With HSE06 hybrid DFT, we obtain for BeFr2Te2 (Ibam) a theoretical least direct gap of 2.93 eV, a theoretical band gap with spin-orbit coupling of 2.58 eV and a theoretical least direct gap with spin-orbit coupling of 2.67 eV.
With r2SCAN meta-GGA, we obtain for Cu2MnSiS4 (I-42m) an energy above hull of 0.0 meV/atom, a cohesive energy of 4.15 eV/atom and a density of 3.83 g/cm³. Experiment gives Cu2MnSiS4 (orthorhombic, Pmn21) a density of 3.74 g/cm³ (calculated from X-ray cell).
With r2SCAN+rVV10, we obtain for Cl4CsLiZn (P21/m) a distance to the next valence band of 0.45 eV.
With r2SCAN + spin-orbit coupling, we obtain for IrMgScSn (F-43m) a r2SCAN gap with the coupling of 0.85 eV.
Calculations on Hf2Zn3 (Cmcm) with r2SCAN meta-GGA yield an electrons per atom (filled shells, Hf 5d) of 3.5, a band centre from the Fermi level (filled shells, Hf 5d) of -1.80 eV, an electrons per atom (filled shells, Zn 3d) of 9.9 and a band centre from the Fermi level (filled shells, Zn 3d) of -7.29 eV.
With r2SCAN meta-GGA, we obtain for AlGe2LaTi (I-4m2) an interband ε2 (3 eV) of 15 and an interband ε2 (5 eV) of 12.
Calculations on AgCuSn4 (C2/c) with r2SCAN meta-GGA yield a states at the Fermi level per eV per atom of its element (Cu 3d) of 0.089, a states at the Fermi level per eV per atom of its element (Ag 4d) of 0.056, a states at the Fermi level per eV per atom of its element (Sn 5s) of 0.077 and a states at the Fermi level per eV per atom of its element (Sn 5p) of 0.41.
Calculations on Na2Te6Ti2U (C2/m) with r2SCAN+rVV10 yield a net magnetic moment of 0.36 μB per atom.